- ZrSiO4 in I41/amd, H on O's site: r²SCAN with HSE06 band edges (remark: the carriers may be the host's own; this method missed its lab check on levels) 0–0 transition energy for hole capture starting from charge state -1 5.27 eV, relaxation energy for hole capture in charge state -1 1.97 eV, average phonon energy for hole capture in charge state -1 63 meV, Huang–Rhys factor (lower bound) for hole capture in the -1 charge state 31.0, classical barrier for nonradiative hole capture in charge state -1 1.38 eV, spectral width of the emission at T = 300 K (h⁺ capture, initial q = -1) 0.91 eV
- wurtzite AlN in P63mc, Pt on Al's site: r2SCAN (remark: the spin is unsure) number of unpaired electrons (q = -3) 0.0, m_loc(Pt), q = +2, PAW-sphere projection 0.42 μ_B, m_loc(Pt), q = +1, PAW-sphere projection 0.86 μ_B, m_loc(Pt), q = 0, PAW-sphere projection 1.40 μ_B, m_loc(Pt), q = -1, PAW-sphere projection 1.02 μ_B, m_loc(Pt), q = -2, PAW-sphere projection 0.55 μ_B
- a-InGaZnO (In:Ga:Zn = 3:1:1), Ga atom (bonded to 5 O; 3.81 Å from the defect) at an O vacancy holding one H (charge -1; as H on metal; the missing O was bonded to 2 In and 2 Zn; nearest metals Ga at 1.6 Å, In at 1.6 Å, Zn at 2.1 Å, Ga at 3.2 Å and Zn at 3.4 Å): r2SCAN (remark: such values missed their lab check; a learned potential made the glass; it may ionize in a larger cell; metals trap two of the electrons, and in HSE06 such forms are almost never as stable as charge +1) ⁷¹Ga C_Q 13.0 MHz, ηQ 0.49
- substitutional N at the O site in a-InGaZnO with In:Ga:Zn = 3:2:1, O site with bonds of 1.91 Å to Ga, 2.17 and 2.21 Å to In and 2.24 Å to Zn before substitution: DD-PBE0 (remark: a learned potential made the glass; not checked against measurements, and a related check on crystals missed; a single hole may be bound too weakly; one site in one model) effective electron–electron correlation energy U 0.16 eV
- the gas-phase reaction WCp(CO)2(NO) → W(CO)2(NO) + Cp: a collision-limit estimate on ωB97M-V//PBE0-D3(BJ) (remark: not checked against measurements) upper bound on log10(k∞/s⁻¹) at 200 °C -41.6, upper bound on log10(k∞/s⁻¹) at 300 °C -30.6, upper bound on log10(k∞/s⁻¹) at 400 °C -23.0
- gas-phase dissociative electron attachment e⁻ + BMe2(OSiMe3) → BMe2⁻ + OSiMe3: B2GP-PLYP-D3(BJ)//ωB97X-D3(BJ) (remark: not checked against measurements) thermodynamic threshold (T = 0 K) 6.49 eV
- rocksalt scandium antimonide, r2SCAN-optimized geometry: r²SCAN + Boltzmann transport with a constant relaxation time (remark: this method missed its lab check on Hall coefficients for a constant mean free path; without dispersion, so weakly bound layers or chains may lie too far apart; the mean Hall coefficient's sign depends on the scattering that is assumed) low-field Hall coefficient R0 at T = 295 K 7.35 ×10⁻¹⁰ m³/C
- wurtzite gallium nitride, B_Ga-Mg_Ga, charge -1, C1 symmetry, local vibrational mode: the 6th highest of 8, in a phonon gap: r2SCAN polar angle θ of the displacement relative to c (defect B) 71 deg
- clean α-Al2O3(0001) surface, ordered monolayer of the thiol C11H24OS (R-SH → RS* + H*, R = 11-hydroxyundecyl, H* on a surface anion), molecules packed at 5.11 per nm², 1 to a cell: rev-vdW-DF2 (remark: this kind of calculation missed its lab check; such tilts were far too large) chain tilt θt away from the perpendicular to the surface 29 deg
- Ge dangling bond (backed by two Ge and one Si) with added H near the interface of SiO2 on relaxed Si0.25Ge0.75(001), distance from interface 2 into the Si0.25Ge0.75: 0.5 Å: HISS (remark: one site in one model; a lower structure may be missing; the same calculation in HSE06 missed its lab check) energy change upon passivation, with atoms supplied by or released as H2 molecules and the Fermi energy at the center of the Si0.25Ge0.75 bandgap (negative when exothermic) -1.00 eV
- the gas-phase reaction Bi(OEt)3 → BiH(OEt)2 + MeCHO: transition-state theory on CCSD(T)//PBE0-D3(BJ) (remark: not checked against measurements) log10 of the high-pressure-limit unimolecular rate constant k∞ in s⁻¹ at 200 °C -5.2, log10 of the high-pressure-limit unimolecular rate constant k∞ in s⁻¹ at 300 °C -2.0, log10 of the high-pressure-limit unimolecular rate constant k∞ in s⁻¹ at 400 °C 0.2
- diamond cubic Si in Fd-3m, interstitial Cd, net spin 0 μB at charge +2 and 1 μB at charge +1: HISS (remark: one charge is never the lowest (negative U); such values missed their lab check) luminescence band width at 0 K for capture of an electron by the defect with charge +2 0.04 eV, spectral width of the emission at T = 0 K (h⁺ capture, initial q = +1) 0.05 eV
- C4H5O4⁻(aq), singlet, protonated at carboxyl O; ligand, in any protonation state: succinate: ωB97M-V/SMD//B3LYP-D4 with no outer waters most negative IAO atomic charge among the donor atoms -0.79 e, highest IAO charge on any H atom 0.426 e
- amorphous In-Ga-Zn oxide (In:Ga:Zn = 1:3:2), Ga atom (bonded to 4 O at 1.79 to 1.91 Å), defect-free, quenched sample 1: r²SCAN with semicore states (remark: such values missed their lab check; a learned potential made the glass) ⁷¹Ga C_Q 18.2 MHz
- L12 ScIr3 in Pm-3m, no. 221, r2SCAN-optimized geometry: r2SCAN ρ₀λ product (constant mean free path approximation) 6.28 ×10⁻¹⁶ Ω m²
- amorphous SiO2 with 4.1 OH/nm², tetrakis(dimethylamido)hafnium adsorbed on a full inhibitor layer of tris(dimethylamino)(methyl)silane (bound by SiMe(NMe2)3 + H* → SiC5H15N2* + C2H7N; 1.4 per nm²), less one molecule per cell,, 1.45 nm² supercell: transition-state theory on rev-vdW-DF2//r²SCAN+rVV10 (remark: not checked against measurements; one patch of a glass that a learned potential made; the slab has a lower form; with estimated vibrations) Ea(molecular desorption, 250 °C) in the Arrhenius rate law 1.02 eV, 150 °C rate constant for desorption as the intact molecule, as log10(k/s⁻¹) 7.0, 250 °C rate constant for desorption as the intact molecule, as log10(k/s⁻¹) 9.3, 350 °C rate constant for desorption as the intact molecule, as log10(k/s⁻¹) 10.9
- gas-phase dissociative electron attachment e⁻ + SiH3(tBu) → SiH2(tBu) + H⁻: B2GP-PLYP-D3(BJ)//ωB97X-D3(BJ) (remark: not checked against measurements) thermodynamic threshold (T = 0 K) 3.34 eV
- surface reaction CH2NH_ads → CHNH_ads + H_ads on single-crystal Ru(10-11): RPBE//rev-vdW-DF2 forward activation barrier from the adsorbed reactant 0.13 eV, energy of the activated complex relative to the reactant in the gas phase -1.33 eV
- amorphous Si4O5N2, one Ne atom, at one cell's lowest site, centred 3.2 Å from the nearest atom of the undisturbed glass, closest contact Ne to O 3.20 Å: r²SCAN+rVV10 (remark: not checked against measurements; a learned potential made the glass) gas insertion energy E_ins (w.r.t. the free gas, negative for binding) -0.17 eV, E_sol(with ZPE) − E_sol(without ZPE) 0.01 eV
- Hf(OtBu)4 adsorbed on TiN(111), with a full layer of NH in the places of the next N, coverage 0.68 per nm², intact: r²SCAN+rVV10 (remark: not checked against measurements; an idealized termination) adsorbate binding energy Eb (more negative = stronger binding) -1.07 eV
- freestanding (001)-oriented tetragonal HfO2 (P42/nmc) thin film with a thickness of 6 cation layers, HF adsorbed on both surfaces at 1 per 25 Å² each, indexed to lattice parameters 3.6, 3.6 and 5.2 Å: r²SCAN+rVV10 (remark: not checked against measurements) total energy of the corresponding bulk phase relative to the bulk m-phase (P21/c) 127.8 meV per cation
- amorphous InGaZnO4, O atom (bonded to 1 In and 2 Ga; 3.83 Å from the defect) at interstitial H (charge -1; as a hydroxyl; nearest metals Zn at 2.4 Å, In at 2.6 Å, In at 2.6 Å, Zn at 2.8 Å and In at 3.2 Å): r2SCAN (remark: such values missed their lab check; a learned potential made the glass; it may ionize in a larger cell; metals trap two of the electrons, and in HSE06 such forms are almost never as stable as charge +1; includes a lasting rearrangement of the glass) ¹⁷O C_Q 5.12 MHz, ηQ 0.11
- gas-phase ion-pair formation e⁻ + TiCp(OMe)2 → TiCp(OMe)⁺ + OCH3⁻ + e⁻: B2GP-PLYP-D3(BJ)//ωB97X-D3(BJ) (remark: not checked against measurements) thermodynamic threshold (T = 0 K) 8.88 eV
- wurtzite-structure AlN with 4.17% of its cation sites occupied by B, (0001) film, in-plane biaxial strain -1%, a single quasi-random Al46B2N48 configuration: LDA (remark: not checked against measurements) √(C33^D/ρ) 11.30 km s⁻¹